First-principles data

HSE06 run on CrOCl in Pmmn, sheet, 1 layer finished: calculated band gap = 3.38 eV [observed: bulk CrOCl (Pmmn): band gap 2.8 eV (bulk)]
PBEsol run on In2NP in R3m, (11-20) surface, 7.6 Å film finished: calculated band gap = 0.60 eV
HSE06 run on Mo4SSe3Te4, sheet finished: calculated band gap = 1.92 eV
r2SCAN run on CuPN2 in I-42d, (110) surface, 6.2 Å film finished: calculated band gap = 1.71 eV
HSE06 run on C2SbV in R3m, no. 160, sheet, 1 layer (remark: doubtful: the step to a band edge, which was taken from another method's bands, may not hold here) finished: calculated band gap = 1.09 eV
HSE06@PBE run on tungsten molybdenum sulfide W2MoS6 in Cm, no. 8, sheet, 1 layer finished: calculated band gap = 2.45 eV
HSE06@PBE run on magnesium zinc oxide Mg4Zn3O7 in C2/m, no. 12 finished: calculated band gap = 4.13 eV
HSE06 run on aluminum phosphide AlP in R-3m, no. 166, (0001)-oriented surface, 19.7 Å film finished: calculated band gap = 0.00 eV [observed: bulk AlP (zincblende, F-43m): band gap 2.43 eV (300 K, indirect)]
PBE0@PBE run on N4O3Si3Y2 melilite finished: calculated band gap = 4.92 eV
PBE run on CoNiB2 in Amm2, (010) surface, 8.8 Å film finished: calculated band gap = 0.00 eV
PBE run on IrPtSi2 in Pmn21, (100) surface, 7.1 Å film finished: calculated band gap = 0.00 eV
rev-vdW-DF2 run on Ti2W3 in C2/m, (100) surface, 12.9 Å film finished: calculated band gap = 0.00 eV
HSE06@PBE run on rock-salt CsF in Fm-3m, no. 225, (110)-oriented surface, 10.5 Å film finished: calculated band gap = 6.13 eV [observed: bulk CsF (rocksalt, Fm-3m): band gap 9.9 eV]
HSE06@PBE run on vacancy-ordered double perovskite Cl6Cs2Sn finished: calculated band gap = 3.95 eV [observed: band gap 3.9 eV (vacancy-ordered double perovskite)]
HSE06 run on Hg2MgSTe2 in Imm2, (100) surface, 4.5 Å film finished: calculated band gap = 1.84 eV
HSEsol run on rock-salt BaTe, (110)-oriented surface, 14.7 Å film finished: calculated band gap = 1.95 eV